## cubic perovskite rubidium trichloromanganate, transition: Néel
r2SCAN linear response results
Curie-Weiss temperature from linear response: -227 K
width of the magnon spectrum calculated by linear response: 22 meV
magnon velocity from linear response: 9.5 km/s
lab value: Curie-Weiss temperature -263 K (cubic, high-pressure phase)

## ZrSbSe2 (space group No. 164)
r2SCAN+rVV10 results
remark: the crystal is unstable
energy cost of selenium loss to the elemental solid: 1.23 eV per Se atom

## KFe2S3 (space group No. 63)
HSE results
theoretical bandgap: 2.38 eV

## LaPtSi (space group P4/nmm)
r2SCAN+rVV10 results
V/N: 21.1 Å^3/atom

## Rb5Pd2Cl9 (space group No. 139)
r2SCAN+rVV10 results
largest site-resolved magnetic moment: 0.81 μ_B
saturation magnetisation μ_0M_s: 0.00 T
E(lowest non-FM order) − E(FM): -86 meV per magnetic atom

## Ba2LaRuO6 (space group R-3)
HSE results
net magnetization: 0.00 Bohr magnetons per atom

## Li2SnN2 (space group P-3m1)
r²SCAN results
compression modulus: 127 GPa

## lanthanum yttriate (space group No. 8)
HSE results
theoretical bandgap: 4.90 eV

## RbLiSi2O5 (space group P21212)
r²SCAN results
E_f: -2.79 eV atom⁻¹

## K4BaS3 (space group P63/mmc)
r2SCAN+rVV10 results
V/N: 32.4 Å^3/atom

## SrPbFeOsO6 (space group P1)
r²SCAN results
mass per unit volume: 8.61 g/cm³
cohesive energy per atom: 5.22 eV atom⁻¹

## Rb3Ni2Br7 (space group I4/mmm)
r²SCAN results
E_f: -1.32 eV atom⁻¹